monoclinic Na₂PdF₄ (space group #14); r2SCAN + spin-orbit coupling; intrinsic charge-carrier density (ni, 900 K) 7.1e+16 cm⁻³